Simulation summary

Within PBEsol, Zr2Mo [P-3m1] (on the lattice of Ta2Mo) is found to have an avg. NN distance rNN of 2.750 Å and a mean bond length between the Zr site and its 8 nearest neighbours of 2.798 Å.
Within HSE06, Mg2SSe [P-4m2, no. 115] (1/1 SL) is found to have a calculated Eg of 3.86 eV.
Within PBEsol, CuNbO3 [R-3] is found to have a lowest optical phonon frequency at Γ (imaginary shown as negative) of 73.35 cm^-1.
Within mTASK, beta-P2W (ε_biax = +1% in the (100) plane) is found to have a near-Fermi-level density of states (DOS, window half-width ≈ 0.2 eV) of 0.147 states/eV per atom.